NaZn4Sb3 (space group P63/mmc) (r2SCAN structure) was studied in r2SCAN + Boltzmann transport with a constant mean free path (remark: not checked against measurements; its Fermi surface is small, so slight doping could change this greatly; it has a gap, or nearly one, in some functional, so may be no metal), where its relative resistivity change in a transverse magnetic field (orbital effect, averaged over three axes, B times mean free path of 100 T nm) equals 10 %, its relative resistivity change in a transverse magnetic field (orbital effect, averaged over three axes, B times mean free path of 1000 T nm) equals 220 %, its orbital contribution to the longitudinal magnetoresistance at Bλ = 100 T nm, averaged over x, y and z equals 3.9 % and its orbital contribution to the longitudinal magnetoresistance at Bλ = 1000 T nm, averaged over x, y and z equals 19 %.
Within ωB97M-V/C-PCM//B3LYP-D4, aqueous Si–H oxidation of SiF3-H with H2O2 as the oxidant (3 additional explicit water molecules, 1 M etchant, stepwise oxidation) (remark: this method missed its lab check) is found to have a ΔG(separated reactants → reactant complex) at 25 °C of 29.4 kJ mol⁻¹, a G_rel of the intermediate (adduct, 25 °C, separated reactants as reference) of 36.8 kJ mol⁻¹, a free energy of the second transition state (H–O bond forming, Si–H and O–O bonds breaking, hydrogen transfer) with respect to the isolated reactants at 25 °C of 80.0 kJ mol⁻¹ and a ΔGPC relative to isolated reactants (T = 25 °C) of -421.5 kJ mol⁻¹.